Simulation summary

[r2SCAN] Ta3Te4S2 (C2/m): volume = 27 Å^3/atom
[HSE06 with spin-orbit coupling] Bi4Te5S (Cm): computed electronic band gap = 0.0 eV
[r2SCAN+rVV10] kesterite AgCuZnSnSe4: theoretical density = 5.74 g cm⁻³, energy above the lowest-energy combination of other phases = 21 meV per atom, atomization energy per atom = 3.33 eV/atom
[r2SCAN+rVV10] Na3GdI3Cl3 (R3): bulk elastic modulus = 20 GPa
[r2SCAN+rVV10] Sr6Bi3O2 (I4/mmm): formation energy per atom = -1.8 eV/atom
[r2SCAN+rVV10] La3AlC3 (Pmma): theoretical density = 5.24 g cm⁻³, energy above the lowest-energy combination of other phases = -9 meV per atom, atomization energy per atom = 6.03 eV/atom, density of states at the Fermi energy = 0.48 per eV per atom
[HSE06] AlZr3N2 (P63/mmc): computed electronic band gap = 0.0 eV
[r2SCAN+rVV10] tetradymite-type Sb2Te2Se (0001) surface: surface energy per unit area = 0.1 J m⁻²
[PBEsol] Zr8N7 (C2/m): E_surf for the lowest-energy termination of the most easily formed face = 1.61 J m⁻², work function Φ for the most stable facet and termination = 2.81 eV
[LDA] ZrZn3 (P63/mmc): bulk elastic modulus = 126 GPa
[r2SCAN] Tb2NiRh2 (001) surface (Cmce), no spin: surface energy per unit area = 1.6 J m⁻²
[r2SCAN, for its lowest face] LuMn2Ga2C (P4/mmm): surface energy γ = 1.47 J m⁻², electron work function = 3.26 eV